DFT results

At the r2SCAN + T-matrix and Boltzmann transport level, C-site Zr in 4H-carborundum (4H polytype, quasi-cubic (k) C site, charge +1, 1 unpaired electron, Zr relaxed off the site, no free-carrier scattering, 1e20 defects/cm³, averaged over directions) (remark: this method missed its lab check on dopants that give free carriers; the defect's scattering is probably a little low; leaves out scattering by the defect's spin or reorientation) shows a lattice thermal conductivity (T = 300 K, boundary mean free path Λb = 20 nm) of 19.6 W/(m K), a lattice thermal conductivity (T = 300 K, boundary mean free path Λb = 100 nm) of 34.6 W/(m K) and a lattice thermal conductivity (T = 300 K, boundary mean free path Λb = 1000 nm) of 56.1 W/(m K).
At the r2SCAN + T-matrix and Boltzmann transport level, Al-site Sn in w-aluminium nitride (charge +1, no free-carrier scattering, 1e20 defects/cm³, averaged over directions) (remark: this method missed its lab check on dopants that give free carriers; the defect's scattering is probably a little low) shows a lattice thermal conductivity (T = 300 K, boundary mean free path Λb = 20 nm) of 29.5 W/(m K), a lattice thermal conductivity (T = 300 K, boundary mean free path Λb = 100 nm) of 60.5 W/(m K) and a lattice thermal conductivity (T = 300 K, boundary mean free path Λb = 1000 nm) of 92.5 W/(m K).
According to r2SCAN + T-matrix and Boltzmann transport, Ga-site Be in IGZO (space group R3m, #160) (ordered model, charge -1, no free-carrier scattering, averaged over directions) (remark: this method missed its lab check on dopants that give free carriers; the defect's scattering is probably a little low; the real, disordered material conducts heat much less well) has a lattice heat conductivity for 1 × 10¹⁷ defects per cubic centimetre at 300 K of 24.8 W/(m K), a κL at 300 K with 1 × 10¹⁸ defects/cm³ of 24.7 W/(m K), a phonon thermal conductivity at 300 K and a defect density of 1 × 10¹⁹ cm⁻³ of 24.2 W/(m K), a κL at 300 K with 1 × 10²⁰ defects/cm³ of 21.1 W/(m K) and a phonon thermal conductivity at 300 K and a defect density of 1 × 10²¹ cm⁻³ of 12.8 W/(m K).